DFT results

| Formula | System | Theory | off-centre shift of manganese relative to the lattice site [Å] |
|---|---|---|---|
| zinc monoxide | substitutional manganese on the zinc site, charge q = 0, 2S = 5 | r2SCAN meta-GGA | 0.01 |